Computed values

## K2Ni(CN)2 (space group P42/mnm)
r²SCAN+rVV10 results
enthalpy of formation: -0.25 eV atom⁻¹

## ScOs3Be2Al6 (space group P6/mmm)
r²SCAN results
enthalpy of formation: -0.41 eV atom⁻¹

## C2 Si1 Th1 (space group No. 122)
r²SCAN results
enthalpy of formation: -0.13 eV atom⁻¹

## Li1 Mg3 N8 Zr4 (space group No. 115)
r²SCAN results
enthalpy of formation: -1.47 eV atom⁻¹

## Tl9BiHTe6 (space group P1), no spin
r²SCAN results
enthalpy of formation: -0.28 eV atom⁻¹

## HfGa23Al8Sb32 (space group Imm2)
r²SCAN+rVV10 results
enthalpy of formation: -0.19 eV atom⁻¹

## O7 Pt2 Y2 (space group No. 227)
r²SCAN results
enthalpy of formation: -2.25 eV atom⁻¹

## Al1 B2 Bi1 O6 (space group No. 148)
HSE results
enthalpy of formation: -2.35 eV atom⁻¹

## MgTe (space group P63/mmc)
r²SCAN+rVV10 results
enthalpy of formation: -1.00 eV atom⁻¹
experiment: MgTe (wurtzite (B4), P63mc): formation enthalpy = -208 kJ/mol, or -1.08 eV/atom (298 K)

## Cl3 Ga7 H3 P7 (space group No. 31)
r²SCAN+rVV10 results
enthalpy of formation: -0.60 eV atom⁻¹

## Co2 Hf1 Mo1 Si2 (space group No. 11)
r²SCAN+rVV10 results
enthalpy of formation: -0.64 eV atom⁻¹

## Ag1 Se4 Tl1 Zn2 (space group No. 121)
r²SCANh results
enthalpy of formation: -0.57 eV atom⁻¹

## Cd4 Li8 S15 Sn4 (space group No. 6)
r²SCAN results
enthalpy of formation: -0.98 eV atom⁻¹

## Sc5Si2Sb2 (space group Cmce)
r²SCAN results
enthalpy of formation: -0.98 eV atom⁻¹

## Ir2 Pb3 S3 (space group No. 148)
r²SCAN+rVV10 results
enthalpy of formation: -0.35 eV atom⁻¹

## Mo1 Pt6 Rh2 (space group No. 162)
r²SCAN results
enthalpy of formation: -0.16 eV atom⁻¹